First-principles data

At the r2SCAN level, high-pressure orthorhombic iron tetraphosphide shows a compression modulus of 147 GPa.

At the r²SCAN+rVV10 level, BaXeF8 in P422 shows a ΔHf of -1.8 eV/atom.

According to HSE06, ordered PrI0.5Br0.5Cl2 in Pm (remark: 4f levels left out) has a calculated smallest direct band-gap energy Eg,dir of 4.46 eV.

According to r²SCAN+rVV10, YAg3Pd3O8 in R-3m has a ΔHf of -1.0 eV/atom.

According to r²SCAN+U, PtVO4 in Cmmm has a compression modulus of 265 GPa.

According to r2SCAN, the (101) surface of ScFePt2 in P4/mmm has a surface energy per unit area of 1.9 J/m^2.

At the r2SCAN level, LiSc2Cu in F-43m shows a net magnetic moment μ of 0.0 μB/atom.

At the r²SCAN+rVV10 level, sulvanite-type copper tantalum telluride shows a ΔHf of -0.3 eV/atom.

According to r2SCAN, YSc7O4 in R3m has a r2SCAN resistivity of a square wire of width 8 nm at 300 K of 149.3 μΩ·cm.

At the r²SCAN+U level, a (010)-oriented surface of Cu3Ta7O19 in P-1 shows a surface energy per unit area of 1.2 J/m^2.

According to r²SCAN+rVV10, Si3C2S2 in P-4m2 has a net magnetic moment μ of 0.0 μB/atom.

According to r²SCAN+rVV10, CdTe2 in Pa-3 (temperature: 300) has a c-axis lattice thermal conductivity at 300 K from the Boltzmann transport equation with r2SCAN of 0.78 W m⁻¹ K⁻¹.